Calculated properties

We ran PBEsol on r2SCAN geometries on a primary knock-on germanium atom in germanium (Ge) (Fd-3m, no. 227) (bonded to 4 Ge, 144-atom cell at 0 K, kicked along [-1 0.19 0], 47° from pointing at a bonded neighbour, on a line that passes 1.5 Å from the Ge atom 4.5 Å ahead, one trajectory after a recoil of 20.6 eV) (remark: not checked against measurements) and found that its excess potential energy ΔE_pot over the pristine lattice at the trajectory's highest-energy snapshot is 14.63 eV. When nitrogen incorporated on the oxygen sublattice (N_O) in m-hafnia (on the O site with 3 Hf neighbours at a mean 2.08 Å, net spin 1 μB at charge +4 and 0 μB at charge +3, in a metastable form at charge +4) is calculated with HISS (remark: it has rearranged away from the named sites; one charge is never the lowest (negative U); such values missed their lab check), the luminescence band width at 0 K for capture of an electron by the defect with charge +4 is 0.60 eV. When a free-standing (101) film of 6 cation layers cut from polar orthorhombic (Pca21) Hf0.5Zr0.5O2 (polar axis c, Hf and Zr in alternate planes, 1×2 cell, with 1 × (O²⁻ added on the positive face and O²⁻ taken off on the negative face) per 74 Å² cell) is calculated with r2SCAN+rVV10 (remark: not checked against measurements), the in-plane surface stress τ in the direction of the 5.04 Å cell vector (positive in tension) is -1.57 N/m, the surface stress ⊥ 5.04 Å cell edge (+ tensile, − compressive) is 4.00 N/m and the absolute value of the shear surface stress τ_xy with x parallel to the 5.04 Å lattice vector is 0.53 N/m. We ran r2SCAN-D4//ωB97X-D3(BJ) on the gas-phase DEA reaction NiHI + e⁻ → NiI⁻ + H (remark: not checked against measurements; an electronic state is unsure; a ground state's spin is unsure) and found that its thermochemical onset at 0 K is 0.93 eV. We ran rev-vdW-DF2 on BHN(C(CH3)(NCH3))(CH3) on Ir(111) (remark: some starts fell apart, so it may be short-lived) and found that its nearest surface Ir distance from adsorbate B is 2.04 Å, its nearest surface Ir distance from adsorbate H is 1.72 Å, its nearest surface Ir distance from adsorbate N is 2.02 Å, its nearest surface Ir distance from adsorbate C is 2.18 Å, its B–H bond distance in the adsorbate is 1.47 Å and its B–N bond distance in the adsorbate is 1.49 Å. We ran B2GP-PLYP-D3(BJ)//ωB97X-D3(BJ) on the loss of O⁻ from ClNO2 on gas-phase electron attachment to leave neutral ClNO (remark: not checked against measurements) and found that its thermochemical onset at 0 K is 1.59 eV. We ran HSE06-D3(BJ)//r2SCAN+rVV10 on the etch step (*O)SiF3 + COF2(g) → *OCOF + SiF4(g) (COF2 breaking the last Si-O back bond; once the site has reacted with 1 HF) on amorphous SiO2 with 4.1 F per nm² (at the Si that starts bonded to F at 1.56, F at 1.57, F at 1.57 and O at 1.61 Å, whose 1.61 Å bond breaks, 1.45 nm² cell) (remark: not checked against measurements; one patch of a glass that a learned potential made; one site of one small amorphous model; the surface is metastable, as it has a lower form) and found that its E_ads = E(surface + reactant) − E(surface) − E(reactant) is -0.19 eV, its E_rxn (non-interacting products minus non-interacting reactants) is -0.26 eV, its energy of the separated products relative to the separated reactants for the best site found is -0.30 eV, its reaction energy ΔE_r (free reactants to adsorbed products, desorption excluded) is -0.66 eV and its desorption energy E_des of the volatile product is 0.40 eV. We ran r²SCAN on interstitial H near the interface of SiO2 on Si(110) (2.2 Å into the Si from interface 1, bonded to 2 Si at charge +1, bonded to 1 Si at charge -1) (remark: one site in one model; the same calculation in HSE06 missed its lab check) and found that its ε(+1/-1) − E_VBM, Si is 0.72 eV. When a C atom (in C9H21O6Ti; bonded to 3 H and C; one of 6 alike) of the adsorbed product of the step O-Ti(OiPr)3* + O3 → O-Ti(OiPr)2(OCMe2-OOOH)* (earlier: Ti(OiPr)4 binds at O-H and loses OiPr as iPrOH) on hydroxylated anatase TiO2(001), with 4.7 terminal OH per nm² (coverage 0.78 per nm²) is calculated with r2SCAN ΔSCF on r2SCAN+rVV10 geometries (remark: not checked against measurements; the real surface's full reconstruction is left out; the product may have lower forms), the core-level C 1s binding-energy shift (relative to C bonded to 3 H and C in gaseous Ti(OiPr)4) is -0.29 eV, the initial-state part of the C 1s shift (relative to C bonded to 3 H and C in gaseous Ti(OiPr)4) is 0.50 eV and the final-state (screening) part of the C 1s shift (relative to C bonded to 3 H and C in gaseous Ti(OiPr)4) is -0.79 eV. When CH3C(O)CHC(CH2)O on the Ni/Si-terminated NiSi(010) surface (b < a < c setting) is calculated with rev-vdW-DF2, the Bader net charge Q_ads is -1.94 e, the change in work function due to adsorption of one adsorbate per 1.16 nm² is -0.67 eV and the top harmonic vibrational frequency of the adsorbed species is 3082 cm⁻¹. When the reaction C6H11O* + H2O → C6H12O + OH* at a full inhibitor layer of 3-hexyne (bound by hexyne + H* → C6H11*; 2.8 per nm²) on Cu2O(100) with 5.6 bridging OH/nm² (model of native copper oxide) (1.43 nm² cell, gas at 10 Pa) is calculated with transition-state theory on optB88-vdW//r2SCAN+rVV10 (remark: r2SCAN+rVV10 missed its lab check on layers' densities and losses; the adsorbed and transition states count from slightly different forms of the surface; the reference surface relaxed to a lower form), the Arrhenius activation energy of the reaction from the adsorbed state at 250 °C is 0.89 eV and the log k (base 10, k in s⁻¹) for the surface reaction from the adsorbed state at 250 °C is 3.5. We ran r²SCAN on Pca2₁ ZrO2 with Gd on 3.12% and Nb on 3.12% of the cation sites (stress-free, one quasi-random Zr30GdNbO64 cell) (remark: not checked against measurements) and found that its a-axis lattice constant is 5.294 Å, its unit-cell edge b is 5.079 Å and its c-axis lattice constant is 5.105 Å. We ran r2SCAN+rVV10 on the removal of one surface atom as Cu(g) on Cu(111) slab, initially bare, with O surface coverage of 27.3 atoms per square nanometre (0.66 nm² cell) (remark: not checked against measurements; a rebuilt layer, which a real surface needn't reach; an upper bound) and found that its energy required for removal at the least strongly held site found, any ligands being taken from the surface is 4.40 eV. When the isolated neutral Te–Te diatomic system (lowest electronic state found, relative to the separate atoms) is calculated with scalar-relativistic r2SCAN (remark: not checked against measurements), the interaction energy ΔE_int at 0.35 Å is 9777.4 eV, the interaction energy ΔE_int at 0.4 Å is 6859.7 eV, the interaction energy ΔE_int at 0.45 Å is 4960.8 eV, the interaction energy ΔE_int at 0.5 Å is 3670.7 eV, the interaction energy ΔE_int at 0.6 Å is 2067.8 eV and the interaction energy ΔE_int at 0.7 Å is 1224.3 eV. When tetragonal (P42/nmc) Hf0.5Zr0.5O2 with Lu on 6.25% of the cation sites and compensating vacancies on 1.56% of the O sites (clamped to the polar phase's (111) plane at 0% biaxial strain, in its own lowest orientation, one quasi-random Hf15Zr15Lu2O63 cell) is calculated with r2SCAN+rVV10, the crystallographic density is 8.406 g cm⁻³ and the effective frequency of the polar lattice vibrations is 203 cm⁻¹. When Bi-doped InAs (F-43m, 6.25% of As sites substituted, 1.1×10²¹ cm⁻³) (periodic array of neutral dopants, at the undoped r2SCAN+rVV10 lattice, no spin-orbit coupling) is calculated with TASK on r2SCAN geometries (remark: the same calculation in HSE06 missed its lab check), the calculated dopant-induced band-gap change ΔE_g between host-derived band edges is -0.094 eV. When gaseous [B(iPr)3]2 is calculated with PBE0-D3(BJ), the electric dipole moment is 0.00 D, the orbital energy of the HOMO is -7.46 eV, the calculated ε_LUMO − ε_HOMO is 6.92 eV, the ZPE is 1500.4 kJ mol⁻¹, the S° at T = 298 K is 798 J/(mol K) and the harmonic wavenumber of the most intense infrared absorption is 3030 cm⁻¹. We ran GGA-PBEsol on perovskite (BaTiO3)_8 containing 2 substitutional Ca at Ba positions (one quasi-random cell, stress-free, space group P4mm, pseudocubic axes a ≤ b ≤ c, single domain at 0 K and fixed strain) (remark: the same calculation in r2SCAN+rVV10 missed its lab check; the perovskite cell's tilts and polarity may come from its cation order; the cell is polar, so this may be a frozen ferroelectric's response) and found that its dielectric constant along b between fields of ±1 MV/cm is 180, its induced dipole moment per unit volume along b in a 1 MV/cm field is 15.81 μC/cm2 and its volumetric capacitive energy density at 1 MV cm⁻¹ along b is 5.55 J/cm³. When the boron-vacancy pair (B_Si–V_O) in disilicon dinitride oxide (Si2N2O) (Cmc21, no. 36) (charge 0, spin 1/2, about C1 symmetry, nucleus: Si with 3 N at 1.73 to 1.74 Å, with the most spin) is calculated with r2SCAN on HSE06 geometries, the integrated spin magnetization in the atom's Voronoi volume is 0.647 electrons. When the gas-phase dissociation Ni(CO)3(NMe3) → Ni(CO)3 + NMe3 is calculated with PBE0-D3(BJ)//ωB97X-D3(BJ) (remark: not checked against measurements), the BDE at 0 K is 0.72 eV. We ran ωB97M-V//ωB97X-D3(BJ) on the gas-phase dissociative ionization e⁻ + AlMeEt → AlEt⁺ + CH3 + 2 e⁻ (remark: not checked against measurements) and found that its thermochemical onset at 0 K is 9.24 eV. We ran HSE06+rVV10 on r2SCAN+rVV10 geometries on Nb/1H-MoS2 free-standing monolayer with one S2 double vacancy, both S atoms of a column removed (one Nb atom) (remark: not checked against measurements) and found that its cross-layer diffusion barrier starting at the landing site is 3.41 eV. When H_i defect in amorphous In-Zn oxide, cation ratio In:Zn = 2:1 is calculated with HSE06 + transition-state theory with r2SCAN prefactors (remark: a learned potential made the glass; the activation energy is too high, to judge by measurements), the σ_Ea of the defect diffusion coefficient over samples, charge +1, 100 to 400 °C is 0.20 eV. When one H2 molecule on free-standing monolayer h-BN with a divacancy is calculated with rev-vdW-DF2 on r2SCAN+rVV10 geometries (remark: r2SCAN+rVV10 missed its lab check on the few such cases measured; bonds of the sheet break open; one such state, which may not be the lowest), the energy relative to the free gas (dissociated and chemisorbed) is -3.60 eV.